DFT results

[PET-OMat-S (machine-learned potential)] TbAu2Si2 (I4/mmm), (100) surface, 6.4 Å film: surface energy per unit area = 1.07 J m-2
[WC] orthorhombic Mg2Cd3Te5 (100) surface (Imm2), 6.9 Å slab (remark: doubtful: it includes the strain energy of another functional's geometry): surface energy per unit area = 0.37 J m-2
[DFT (LDA)] monoclinic Pb6Se5Te (010) surface (C2/m), 19.6 Å slab (remark: doubtful: it includes the strain energy of another functional's geometry): surface energy per unit area = 0.56 J m-2
[DFT-PBEsol] Pd2Si (Fm-3m), (311) surface, 11.9 Å film: surface energy per unit area = 1.71 J m-2